[r2SCAN+U] ZrV2O6 (space group Cm): ΔEf = -2.86 eV per atom
[r2SCAN+rVV10] Pr2CoN3 (space group Immm): ΔEf = -1.09 eV per atom
[r2SCAN] KSr2Si4O10F (space group P2_1/c): ΔEf = -3.17 eV per atom
[rev-vdW-DF2] MgIn2Se4 (space group R-3m): ΔEf = -0.73 eV per atom